DFT results

Ni₅PdAgBi (Amm2)
functional: r2SCAN meta-GGA
ν_VRH: 0.349
longitudinal sound speed in the polycrystalline material: 4.504 km/s
S-wave velocity of the polycrystalline material: 2.168 km/s
θD^el: 304.6 K

V₆RhNi (Pm-3)
functional: r2SCAN meta-GGA
ν_VRH: 0.295
longitudinal sound speed in the polycrystalline material: 6.977 km/s
S-wave velocity of the polycrystalline material: 3.764 km/s
θD^el: 533.1 K

Sc4ZrTaCo6 (I4/mmm)
functional: GGA-PBEsol
ν_VRH: 0.311
longitudinal sound speed in the polycrystalline material: 5.336 km/s
S-wave velocity of the polycrystalline material: 2.792 km/s
θD^el: 379.1 K

BaMnAl₃ (Pm-3m)
functional: r2SCAN meta-GGA
ν_VRH: 0.209
longitudinal sound speed in the polycrystalline material: 5.738 km/s
S-wave velocity of the polycrystalline material: 3.482 km/s
θD^el: 411.8 K

V₃Cr₅ (Im-3m)
functional: MACE-MPA-0 (machine-learned potential)
ν_VRH: 0.320
longitudinal sound speed in the polycrystalline material: 7.325 km/s
S-wave velocity of the polycrystalline material: 3.770 km/s
θD^el: 544.1 K

Lu₄C₃ (I-43d)
functional: HSE06 hybrid DFT
ν_VRH: 0.290
longitudinal sound speed in the polycrystalline material: 3.834 km/s
S-wave velocity of the polycrystalline material: 2.084 km/s
θD^el: 275.1 K

Cs₂InCrI₆ (Fm-3m)
functional: GGA-PBEsol
remark: not the ground state
ν_VRH: 0.294
longitudinal sound speed in the polycrystalline material: 2.448 km/s
S-wave velocity of the polycrystalline material: 1.322 km/s
θD^el: 127.8 K

FeCoNi₃Pt₃ (C2/m)
functional: GGA-PBEsol
ν_VRH: 0.299
longitudinal sound speed in the polycrystalline material: 5.189 km/s
S-wave velocity of the polycrystalline material: 2.777 km/s
θD^el: 398.0 K